SiC2N4 in Pn-3m, Be substituting for C, 1 in 16 | r²SCAN | net μ$_{spin}$ per cell: 2 Bohr magnetons | highest spin moment of any atom: 0.546 Bohr magnetons
Cs2PdSeTe in Cm, Br substituting for Te, 1 in 7 | GGA-PBEsol | net μ$_{spin}$ per cell: 0.985 Bohr magnetons | highest spin moment of any atom: 0.190 Bohr magnetons
Ag$_{2}$RuBr$_{6}$, neutral silver-site vacancy in a sheet, simulation box of 36 atoms | HSE12s | net μ$_{spin}$ per cell: 9 Bohr magnetons | highest spin moment of any atom: 1.661 Bohr magnetons
tetragonal Pb$_{7}$SnS$_{8}$ in P4/mmm, tetragonal, neutral antisite sulfur on the lead sublattice (site 4 of 4), simulation box of 32 atoms | BEEF-vdW (remark: doubtful: the moment doesn't fit the electron count, so bands are partly filled on this k-mesh) | net μ$_{spin}$ per cell: 1.891 Bohr magnetons | highest spin moment of any atom: 0.839 Bohr magnetons
orthorhombic Zr$_{2}$Br$_{5}$Cl in Amm2, orthorhombic, titanium atom occupying a zirconium lattice site, on 1 of 8 sublattice sites | r2SCAN+rVV10 | net μ$_{spin}$ per cell: 2 Bohr magnetons | highest spin moment of any atom: 1.290 Bohr magnetons
tetragonal Mg$_{2}$PdZn$_{5}$ in I4/mmm, tetragonal, manganese atom occupying a magnesium lattice site, on 1 of 8 sublattice sites | r2SCAN+rVV10 (remark: doubtful) | net μ$_{spin}$ per cell: 3.325 Bohr magnetons
BaCo3NiO8 in R-3m, Rh substituting for Ni, 1 in 4 | vdW-DF-C09 | net μ$_{spin}$ per cell: 4.988 Bohr magnetons | highest spin moment of any atom: 0.361 Bohr magnetons
triclinic RbCrI$_{3}$ in P$\bar{1}$, triclinic, neutral rubidium-site vacancy, simulation box of 30 atoms | r²SCAN | net μ$_{spin}$ per cell: 23 Bohr magnetons | highest spin moment of any atom: 3.732 Bohr magnetons
tetragonal AgCu$_{2}$Cl$_{4}$ in P$\bar{4}$2m, tetragonal, neutral silver-site vacancy, simulation box of 28 atoms | HSEsol | net μ$_{spin}$ per cell: 5 Bohr magnetons | highest spin moment of any atom: 0.449 Bohr magnetons
tetragonal Mn$_{3}$Co$_{5}$Ni$_{2}$ in P4/mmm, tetragonal, iridium atom occupying a cobalt lattice site (site 3 of 3), 20% Ir doping | HSE (remark: not the ground state; doubtful) | net μ$_{spin}$ per cell: 19.91 Bohr magnetons | highest spin moment of any atom: 3.854 Bohr magnetons
hexagonal CrSi$_{2}$, cobalt atom occupying a silicon lattice site, on 1 of 18 sublattice sites | SCAN | net μ$_{spin}$ per cell: 4.999 Bohr magnetons | highest spin moment of any atom: 1.383 Bohr magnetons
MgBi$_{2}$Te$_{4}$, zirconium atom occupying a bismuth lattice site in a sheet, on 1 of 8 sublattice sites | GGA-PBEsol (remark: doubtful) | net μ$_{spin}$ per cell: 0.333 Bohr magnetons | highest spin moment of any atom: 0.144 Bohr magnetons
trirutile NiTa$_{2}$O$_{6}$, cadmium atom occupying a nickel lattice site, on 1 of 4 sublattice sites | r2SCAN+rVV10 | net μ$_{spin}$ per cell: 6 Bohr magnetons | highest spin moment of any atom: 1.694 Bohr magnetons
trigonal Mg$_{3}$Cd$_{2}$ZnSe$_{6}$ in P3m1, trigonal, neutral cadmium-site vacancy (site 2 of 2), simulation box of 48 atoms | r2SCAN+D3(BJ)-ATM (remark: doubtful: the moment doesn't fit the electron count, so bands are partly filled on this k-mesh) | net μ$_{spin}$ per cell: 0.982 Bohr magnetons | highest spin moment of any atom: 0.240 Bohr magnetons
monoclinic BeP$_{2}$ in C2/c, monoclinic, magnesium atom occupying a phosphorus lattice site (site 2 of 5), on 1 of 32 sublattice sites | r2SCAN+rVV10 | net μ$_{spin}$ per cell: 0.994 Bohr magnetons | highest spin moment of any atom: 0.081 Bohr magnetons
Mg3BN3 in P63/mmc, Mn substituting for Mg (3-fold site), 1 in 24 | r²SCAN | net μ$_{spin}$ per cell: 5 Bohr magnetons | highest spin moment of any atom: 4.035 Bohr magnetons